BEEF-vdW predicts that a slab cut parallel to the (11-20) plane of BaPdP (thickness t ≈ 8 Å (ordered-cell indices)) has an electron work function of 3.40 eV.

DFT-HSE06 predicts that the (110) surface of Hf4RuZn3 in P4/mmm (9.2 Å film) has an electron work function of 4.42 eV.

DFT-r2SCAN predicts that ZrNb3N4(11-20) in P-6m2 (6.0-Å-thick slab) has an electron work function of 3.84 eV.

DFT-HSE06 gives a slab cut parallel to the (110) plane of NbRuRhAl (roughly 8 angstroms thick) an electron work function of 4.46 eV.

DFT-r2SCAN predicts that Nb4InTe4Se4(001) in F-43m (11.0-Å-thick slab) has an electron work function of 5.01 eV.

DFT-HSE06 gives Ti3In2Se6(010) in C2/m (16.0-Å-thick slab) an electron work function of 4.29 eV.

DFT-PBEsol predicts that Ni3In2(10-11) in P63/mmc (8.5-Å-thick slab) has an electron work function of 4.44 eV.

r2SCAN+SOC gives Pt2Sn5(10-11) in R-3m (11.7-Å-thick slab) an electron work function of 4.31 eV.